| formula | symmetry | case | functional | remark | result | experiment |
|---|---|---|---|---|---|---|
| Al₄Se₃S | P3m1 | point defect Sn_Al (site 2 of 4), 1 in 16 | r²SCAN+D3(BJ)-ATM | - | theoretical width of the largest electronic gap close to EF 1.165 eV; theoretical electronic gap between occupied and empty levels 0.000 eV | - |
| PbMgSeTe | R3m | neutral point defect V_Se, 28-atom cell, from the pure elements | PET-OMAD-S (machine-learned potential) | - | E_form 2.64 eV | - |
| MoW₃S₇Te | Cm | 2D sheet, 2 layers | r²SCAN+D3(BJ) | doubtful | IP 4.78 eV | - |
| Mo3S4Te2 | - | neutral S vacancy (site 3 of 4) in a sheet, 27-atom cell | PBEsol | doubtful | IP 4.52 eV | - |
| CuInSSe | R3m | - | PET-MAD-S 1.6 (machine-learned potential) | - | modulus of rigidity (Hill average) 19.81 GPa; polycrystalline Young's modulus (Hill) 53.17 GPa; stiffness matrix element C11 103.7 GPa; stiffness matrix element C12 46.21 GPa; stiffness matrix element C13 27.61 GPa; stiffness matrix element C33 97.18 GPa | - |
| WTaC₂ | Pmm2 | - | r²SCAN+rVV10 | - | mean density of states in a window of roughly ±0.4 eV centred on EF 0.531 states/eV per atom | - |
| CuPt-ordered Ga2PAs | R3m | (11-20) surface, 4.0 Å film | PET-OMat-S (machine-learned potential) | - | surface energy per unit area 0.49 J/m^2 | - |
| WTaSi4 | Cmmm | (100) surface, 4.6 Å film | PET-OMat-S (machine-learned potential) | - | surface energy per unit area 1.87 J/m^2 | - |
| SiO₂(100) | P2₁ | 13.0 Å film | PBEsol | - | surface energy per unit area 1.69 J/m^2 | SiO2 (phase not stated): mean surface energy = 0.287 J/m² (surface free energy in vacuo) |
| Ga₂PSb(112̄0) | P3m1 | 6.2 Å film | PW91 | - | E_vac − E_CBM 4.65 eV | - |
| Zn₃MgO₄ | R3m | neutral point defect V_Zn (site 3 of 3), 32-atom cell | PBE | - | net magnetic moment of the simulation cell (spin only) 1.925 μB; maximum site-projected spin moment 0.343 μB | - |
| FeTi | - | film, in (110) orientation,, about 12 Å thick | r2SCAN | - | mean density of states in a window of roughly ±0.2 eV centred on EF 0.568 states/eV per atom | - |
| AgMg | R3̄m | - | PBE | - | mean density of states in a window of roughly ±0.2 eV centred on EF 0.314 states/eV per atom; average electron speed at the Fermi level 11.27 10⁵ m/s | - |
| PtPdTe₂ | Pm | - | r2SCAN | doubtful: it includes the strain energy of another functional's geometry | ΔHf -0.35 eV atom⁻¹ | - |
| NbInS₂Se₂ | Pm | - | PBE+D3(BJ) | - | mean atomic volume 22.9 Å3/atom | - |
| Si₄Ge₃C | P4̄3m | - | GFN1-xTB (tight binding) | - | mean density of states in a window of roughly ±0.4 eV centred on EF 0.168 states/eV per atom; modulus of rigidity (Hill average) 46.67 GPa; polycrystalline Young's modulus (Hill) 121.1 GPa; mixing enthalpy with respect to F4̄3m SiGe and F4̄3m SiC 138.2 meV/atom; Poisson's ratio (Hill) 0.297; Vickers hardness (empirical model) 7.047 GPa | - |
| Ga₅AlAs₆(010) | Cm | 6.1 Å film | HSE06@PBE | - | theoretical min. direct gap 1.186 eV | - |
| Ge2SeTe | P21/m | sheet, 1 layer | rev-vdW-DF2 | - | cleaving energy 0.42 J/m^2 | - |
| Cs₂P₃ | Fmmm | point defect Sr_Cs (10-fold site), 12.5% Sr | PBEsol | - | a-axis lattice constant 9.036 Å; cell parameter along the b axis 9.664 Å; cell length c 15.27 Å; mean distance between the dopant and its 10 nearest neighbours 3.291 Å; relative variation of the volume per atom -3.740 % | - |
| WMoSi4 | P4/mmm | - | optB88-vdW | - | mean density of states in a window of roughly ±0.2 eV centred on EF 0.086 states/eV per atom | - |
| TaNbC2 | C2/m | - | SevenNet-l3i5 (machine-learned potential) | - | ΔHf -0.58 eV atom⁻¹ | - |
| CdSb-type ZnAs(010) | - | 3.7 Å film | PW91 | - | E_vac − E_CBM 3.66 eV | - |
| chalcopyrite ZnGeP₂(110) | - | 3.9 Å film | PET-OMat-S+D3(BJ) (machine-learned potential) | - | surface energy per unit area 0.87 J/m^2 | - |
| CdPbSTe | R3m | - | RPBE | - | theoretical Eg 0.31 eV | - |
| SnGe | Pmma | - | PBE | - | a-axis lattice constant 4.371 Å; cell parameter along the b axis 4.393 Å; cell length c 6.244 Å; ρ 5.300 g cm⁻³; nearest-neighbor distance averaged over all atoms 2.633 Å; smallest separation between two non-hydrogen atoms 2.579 Å | - |
| CoRuSi₂(001) | P2₁ | 9.1 Å film | PBEsol | - | vacuum work function 4.57 eV | - |
| CrCuS₂(112̄0) | R3m | 3.5 Å film | PBEsol | - | nearest-neighbor distance averaged over all atoms 2.218 Å; film thickness t from the outermost nuclear positions 2.148 Å; minimum interatomic distance 2.205 Å | - |
| hexagonal CdS(101̄0) | - | 18.2 Å film | PBE+D3 | - | E_vac − E_CBM 4.69 eV | CdS (P63mc): electron affinity = 4.5 eV (n-type) |
| anti-CdCl2-type Cs₂O(112̄0) | - | 6.2 Å film | HSE06@PBE | - | IP 3.40 eV | - |
| cubic perovskite CsCaBr3 | Pm-3m | - | HSE06 | - | theoretical Eg 5.55 eV | - |
| RuIr | P-6m2 | (11-20) surface, 5.5 Å film | PBE | - | vacuum work function 4.72 eV | - |
| SnCs₂BrClI₄ | I4mm | neutral point defect Snᵢ, 36-atom cell, from the pure elements | MACE-MPA-0 (machine-learned potential) | - | E_form -0.29 eV | - |